Simulation summary

Within rev-vdW-DF2, chd adsorbed on Ir(111) precovered with 1.9 (MeCp) per nm² (1.61 nm² cell, chd: 1,3-cyclohexadiene) is found to have an adsorbate net charge from Bader charge analysis of -0.24 e, a change in surface work function after adsorption of -0.30 eV and a highest harmonic wavenumber of the adsorbate of 3027 1/cm.

Within PBEsol, a single Pb adatom on one-layer MoSe₂ (remark: the same calculation in r2SCAN+rVV10 missed its lab check on barriers) is found to have a lowest-barrier direction's hop activation energy of 0.099 eV.

Within r²SCAN+rVV10//rev-vdW-DF2, the elementary step CpH* → (Cp)* + H* on the Al termination of NiAl(100) (remark: not checked against measurements) is found to have a ΔrE for separately adsorbed species of -0.19 eV.

W_Al in Ru₂Al₃ in I4/mmm (energetically preferred site among the inequivalent ones) was studied in PBEsol on r²SCAN geometries (remark: not checked against measurements), where its solution energy of W relative to bulk W and bulk Al equals 0.90 eV.

An O atom (of a hydroxyl; neighbours Ga at 1.86 Å (which has 4 O), In at 2.11 Å (6 O); H at 0.986 Å; 0.99 Å from the defect) at interstitial H (charge -1; as a hydroxyl; nearest metals Ga at 2.2 Å, Ga at 2.4 Å, In at 2.7 Å, In at 3.0 Å and Ga at 3.2 Å) in amorphous indium-gallium oxide (1:5 In:Ga) was studied in r²SCAN ΔSCF (remark: a learned potential made the glass; metals trap two of the electrons, and in HSE06 such forms are almost never as stable as charge +1; includes a lasting rearrangement of the glass; without the cell's charged background, about 0.2 eV higher per unit of positive charge), where its O 1s XPS binding energy shift vs. the mean over O atoms in the defect-free film equals 0.66 eV.

Within HSE06-D3(BJ) on r²SCAN+rVV10 geometries, a defect-free freestanding 1H-WSe₂ monolayer with one B atom on it (remark: r2SCAN+rVV10 missed the one such barrier measured; bonds of the sheet break open; a lower site may be missing; the top is no saddle, but the path's highest minimum; a trap on the path costs more to leave; only between two bound sites, not for getting free; partly strain, at r2SCAN+rVV10's lattice constant) is found to have a barrier height for translocation through the sheet starting from where it lands of 0.00 eV.

the reaction SiClOC(CH3)(CHC(CH3)(O))* → SiOC(CH3)(CHC(CH3)(O))* + Cl* on Co/Si-terminated CoSi2(110) was studied in harmonic transition-state theory on optB88-vdW//rev-vdW-DF2 (remark: the same calculation in rev-vdW-DF2 missed its lab check on barriers), where its log10 of the forward rate constant in s⁻¹ at 200 °C equals 4.4, its log10 of the forward rate constant in s⁻¹ at 300 °C equals 5.9, its log10 of the forward rate constant in s⁻¹ at 400 °C equals 6.9 and its log10 of the reverse rate constant in s⁻¹ at 300 °C, per site at unit coverages equals 10.6.

Within r²SCAN ΔSCF on HSE06 geometries, an O atom (bonded to 2 Si at 1.64 to 1.68 Å with an angle of 135°; 3.0 Å from the defect's centre; 0.4 Å into the Si from the interface) at a Si vacancy (charge -1; spin moment 1 μB; 2.1 Å into the Si from the interface) in a stack of SiO₂/Si(001) (biaxial strain: 1.5%, compressive) (remark: atoms' shifts narrowly missed their lab check; one small model of the interface; the mean of any spin-split line; includes this model's interface dipole) is found to have an O 1s binding energy shift relative to the average inside the defect-free amorphous SiO₂ of -2.20 eV.

A Hᵢ-V_Si pair in 4H-SiC (Si(k) site, total magnetization 1 μ_B (q = -2) and 0 μ_B (q = -3)) was studied in HISS (remark: such values missed their lab check), where its reorganization energy in charge state -2, from the optimized geometry of charge state -3 equals 0.46 eV, its Huang–Rhys factor on the q = -2 potential energy surface, starting from the q = -3 structure equals 6.1, its effective phonon energy ħΩ in charge state -2, along the -2/-3 configuration coordinate equals 69 meV, its reorganization energy in charge state -3, from the optimized geometry of charge state -2 equals 0.48 eV, its Huang–Rhys factor on the q = -3 potential energy surface, starting from the q = -2 structure equals 6.1 and its effective phonon energy ħΩ in charge state -3, along the -2/-3 configuration coordinate equals 73 meV.

Within rev-vdW-DF2//r²SCAN+rVV10, CF2 adsorbed on bare Ge(111), with adatoms and rest atoms (2×2) (coverage 0.60 per nm², reacted: its C on 2 Ge, inserted into a surface bond, and in the surface 1 Ge-Ge bond opened) (remark: the same calculation in r2SCAN+rVV10 missed its lab check; other products may be lower) is found to have a reactive adsorption energy from the gas (negative if exothermic) of -2.06 eV.

Within ωB97M-V//ωB97X-D3(BJ), the gas-phase dissociation CoCp(C4H6)⁻ (rearranged) → Co(C4H6) + Cp⁻ (ligand: butadiene) (remark: not checked against measurements; the double hybrid and the other functionals disagree; a ground state's spin is unsure) is found to have a fragmentation energy at 0 K of 2.36 eV.

gaseous C6H5Br (name: bromobenzene) was studied in binary-encounter-Bethe (BEB) theory on G0W0 levels//ωB97X-D3(BJ) (remark: this method missed its lab check), where its peak electron-impact total ionization cross section (TICS) equals 17.9 Å².

gaseous PF3 (name: phosphorus trifluoride) was studied in binary-encounter-Bethe (BEB) theory on G0W0 levels//ωB97X-D3(BJ) (remark: not checked against measurements), where its total EI cross section (15 eV) equals 0.184 Å², its total EI cross section (20 eV) equals 0.869 Å², its total EI cross section (30 eV) equals 2.74 Å², its total EI cross section (50 eV) equals 4.78 Å², its total EI cross section (70 eV) equals 5.63 Å² and its total EI cross section (100 eV) equals 6.00 Å².

Within DD-PBE0 on HSE06 geometries, Ca_Al in alpha-Al₂O₃ in R3̄c (charge +1, spin 1, about C1 symmetry, nucleus: Al with 6 O at 1.80 to 2.16 Å, 2.16 Å from the atom with the most spin) is found to have a ²⁷Al nuclear quadrupole coupling constant (NQCC) of -6.45 MHz and a local spin population from Voronoi analysis of -0.008 electrons.

Alᵢ in rhombohedral Bi₂Se₃ was studied in DD-RSH-CAM + a hydrogenic model with r²SCAN's band mass (remark: a lower state may be missing; spin-orbit coupling matters here, and is left out; this method missed its lab check), where its (+3/+2) CTL above the VBM equals 0.74 eV, its (+3/+2) CTL below the CBM equals 0.01 eV, its (+2/+1) CTL above the VBM equals 0.75 eV, its (+2/+1) CTL below the CBM equals 0.00 eV, its (+1/0) CTL above the VBM equals 0.75 eV and its (+1/0) CTL below the CBM equals 0.00 eV.

Within transition-state theory on HSE06-D3(BJ)//r²SCAN+rVV10, the reaction O-GaEt2* + N2O → O-GaEt(OEt)* + N2 (oxidant's insertion; following O-H* + GaEt3 → O-GaEt2* + C2H6; the grafted Ga is bonded to one O and one OH of the surface) on hydroxylated β-Ga₂O₃(010) with a terminal-OH coverage of 5.8 per nm² and a bridging-OH coverage of 5.8 per nm² (lateral cell area of 1.37 nm²) (remark: not checked against measurements) is found to have a decadic logarithm of the rate per available site in 1/s, from the gas phase over the barrier, at 1 Torr and 100 °C of -24.2, a decadic logarithm of the rate per available site in 1/s, from the gas phase over the barrier, at 1 Torr and 200 °C of -18.4, a decadic logarithm of the rate per available site in 1/s, from the gas phase over the barrier, at 1 Torr and 300 °C of -14.6, a decadic logarithm of the rate per available site in 1/s, from the gas phase over the barrier, at 1 Torr and 400 °C of -11.9, a common logarithm of the rate constant in s⁻¹ for the adsorbed reactant to cross the barrier at 100 °C of -18.0 and a common logarithm of the rate constant in s⁻¹ for the adsorbed reactant to cross the barrier at 200 °C of -11.5.

The reaction O-H* + O-Zr(NMe2)3* → (O)2Zr(NMe2)2* + HNMe2 (later ligand exchange; following O-H* + Zr(NMe2)4 → O-Zr(NMe2)3* + HNMe2; the grafted Zr is bonded to two O and one OH of the surface) on amorphous Ta₂O₅ with an areal OH density of 4.7 groups/nm² (lateral cell area of 1.27 nm²) was studied in r²SCAN+rVV10 (remark: this method missed its lab check on barriers; one patch of a glass that a learned potential made; the proton has already passed before the step; the saddle may be that of another motion; the starting fragment isn't quite the equation's), where its activation barrier from the start of the path equals 0.60 eV, its reverse barrier from the adsorbed products equals 0.11 eV and its max(Ej − Ei) over all states i and later states j of the reaction path, including the desorbed state equals 1.18 eV.

HfO₂:(Ba,Mo) in the polar Pca2₁ phase, on 3.12% and 3.12% of cation sites respectively (fully relaxed, one Hf₃₀BaMoO₆₄ SQS, uniform switching through the tetragonal P4_2/nmc structure) was studied in PBEsol (remark: not checked against measurements), where its activation barrier for ferroelectric switching equals 51.4 meV per formula unit, its energy difference between the reversed and initial states at fixed dopant positions equals -12.4 meV per formula unit and its Ps along c (ΔP/2) equals 52.5 μC cm⁻².

Within HSE06, Br on O's site in B-Nb2O5 in C2/c (on the 4e site with 2 Nb neighbours at a mean 1.93 Å) (remark: the host's gap is unsure; this method missed its lab check) is found to have a (+1/0) CTL above the VBM of 3.86 eV and a (+1/0) CTL below the CBM of 0.22 eV.

Within rev-vdW-DF2 with HSE06 band edges, a Ni-for-Dy substitution in cubic Dy2O3 (substitutional 8a site bonded to 6 O, mean bond length at the site 2.28 Å, atoms exchanged with the pure elemental phases) (remark: the guest's 4f shell is frozen; not checked against measurements) is found to have a midgap formation energy of 8.22 eV and a most stable charge state with the Fermi level at midgap of -1 e.

N-substituted o-Hf₀.₅Zr₀.₅O₂ (Pca2₁, polar) with N on 3.12% of anion sites and compensating vacancies on 1.56% of O sites (Hf₁₆Zr₁₆O₆₁N₂ SQS (one configuration), (111) film strained biaxially by 0%, collective polarization reversal with role reversal of polar and spacer layers) was studied in r²SCAN (remark: not checked against measurements), where its activation barrier for ferroelectric switching equals 62.7 meV per formula unit, its energy difference between the reversed and initial states at fixed dopant positions equals 34.0 meV per formula unit and its Ps along c (ΔP/2) equals 49.4 μC cm⁻².

Within r²SCAN+rVV10, polar o-Hf₀.₇₅Zr₀.₂₅O₂ with 3.12% of the cations replaced by Ti (zero pressure, one Hf₂₃Zr₈TiO₆₄ SQS) is found to have an ECN(O) of 3.4 and a mean bond distance of O to its bonded neighbours of 2.129 Å.

Within LAK ΔSCF on r²SCAN geometries, an In atom (neighbours O at 2.11, 2.11, 2.12, 2.18 and 2.19 Å; nearest metal In at 3.24 Å; 2.35 Å from the defect) at an O vacancy (charge +2; the missing O was bonded to 3 In; nearest metals In at 2.2 Å, In at 2.3 Å, In at 2.4 Å, In at 3.1 Å and In at 3.2 Å) in amorphous In2O3 (remark: not checked against measurements; a learned potential made the glass; without the cell's charged background, about 0.2 eV higher per unit of positive charge) is found to have an In 3d XPS binding energy shift vs. the mean over In atoms in the defect-free film of 0.39 eV.

The reaction Si-O + NH3 → Si-NH2 + H-O of one molecule with one Si-O bond in densified non-crystalline SiO₂ (scission of one 1.63 Å bond chosen for its low-energy product, with 4 O around the attacked silicon and 2 Si subtending 138° at the leaving oxygen) was studied in r²SCAN+rVV10 (remark: this method missed its lab check on reaction energies; the glass is a bond-switching model; other bonds change too), where its energy of reaction from the separated gas molecule and glass, negative when energetically favored equals -0.32 eV.

gaseous Zr(NHtBu)(OMe)3 (name: (tert-butylamido)trimethoxozirconium) was studied in ωB97M-V without VV10//ωB97X-D3(BJ) (remark: not checked against measurements), where its α_iso (static, electronic) equals 23.1 Å3.

Within HSE06, substitutional C on an O site with added H near the amorphous HfO₂/amorphous In₃GaZn₂O₈ interface (a-In₃GaZn₂O₈ side of interface 1, d = 0.5 Å) (remark: one site in one model; one charge is only metastable; the glass itself may hold the carrier; this method missed its lab check) is found to have a Fermi level above the amorphous In₃GaZn₂O₈ VBM at which charge states +1 and 0 have equal formation energy of 2.39 eV.

the aqueous cleavage of the Sn-O bond of Sn(CH3)(OH)2-OSn(OH)2CH3 (a cluster model of a tin-oxo resist) by water (helped by NH3) (3 further explicit waters, etchant at 1 mol/L, hydrolysis) was studied in LC-ωPBE-D3(BJ)/SMD//B3LYP-D4 (remark: this method missed its lab check; the metal has fewer neighbors than in many solids, so may react far more easily than its film; the metal may hold too few waters; ωB97M-V's barriers on metals are below measured ones; forms with a further bridge, which can be much lower, were left out), where its free energy of activation ΔG_act (25 °C, max. rise from reactants or any prior minimum) equals 36.6 kJ mol⁻¹ and its log10 of the Eyring rate constant per bond (s⁻¹) at 25 °C and 1 M etchant equals 6.4.

An F atom (in F5Mo; bonded to Mo; one of 3 alike) of reacted MoF6 (split into F5MoO (with O from the slab, on Zn) and F (on Zn)) on fluorinated wurtzite ZnO(101̄0) slab, 11.9 F per nm² (coverage = 0.75/nm2) was studied in PBEsol ΔSCF on r²SCAN+rVV10 geometries (remark: its lab check passed, but had no case like this; the surface is metastable, as it has a lower form; other products may be lower; less sure, as electrons probably drifted into a level that the hole pulls down), where its F 1s binding energy (referenced to the vacuum level of the adsorbate-free surface, calibrated to one measured line) equals 691.80 eV.

Ge-H oxidation of GeH(GeH₃)₂-H (Ge cluster model) by Br₂(aq) (+3 explicit H2O, 1 M etchant, 1-step oxidation) was studied in PBE0-D3(BJ)/SMD//B3LYP-D4 (remark: this method missed its lab check), where its product-complex free energy at 25 °C, referenced to the free reactants equals -212.3 kJ mol⁻¹.

Ge at an Al site of the [001] Σ5 (310) symmetric tilt grain boundary in θ-CuAl₂ (Al substitutional site, 2.3 Å off the boundary plane, 1 solute/0.91 nm²) was studied in r²SCAN (remark: not checked against measurements), where its bulk-to-segregation-site energy difference for the solute, substitutional in bulk CuAl₂ as reference (negative = exothermic segregation) equals 0.07 eV.

Within r²SCAN+rVV10//rev-vdW-DF2, SiCl₃CH₃* on Co(0001) (remark: the same calculation in rev-vdW-DF2 missed its lab check) is found to have a chemisorption or physisorption energy (negative if bound) of -0.59 eV and a formation energy referenced to gas-phase CH₄, SiH₄, HCl and H₂ of -3.08 eV.

An O atom (bonded to 2 In and 2 Ga; 3.40 Å from the defect) at an O vacancy (charge 0; the missing O was bonded to 2 In and 1 Ga; nearest metals Ga at 1.6 Å, In at 2.0 Å, In at 2.6 Å, In at 3.1 Å and In at 3.4 Å) in amorphous indium-gallium oxide (2:1 In:Ga) was studied in LAK on r²SCAN geometries (remark: such values missed their lab check; a learned potential made the glass), where its NQCC C_Q for ¹⁷O equals 2.26 MHz.